DFT results

GaAlAs$_2$ (Pna2$_1$, no. 33) was studied in HSE, where its volume equals 22.9 A^3/atom. Within HSE, K$_3$AgMg$_4$(AsO$_4$)$_4$·4H$_2$O (P1, no. 1) is found to have a volume of 11.9 A^3/atom. V$_6$Ni$_{16}$Si$_7$B (Fm-3m, no. 225) (non-spin-polarized) was studied in r²SCAN, where its volume equals 11.0 A^3/atom. Within HSEsol, In$_{32}$Sn$_7$SeS$_{32}$ (R3, no. 146) is found to have a volume of 26.2 A^3/atom.